Simulation summary

Task: estimate the r2SCAN result for Mg2ZnO3 (#164) (uniaxial strain ε = -2.4% along [0001]).
Answer: energy relative to the unstrained cell 5.366 meV/atom and uniaxial stress, positive in tension -7.543 GPa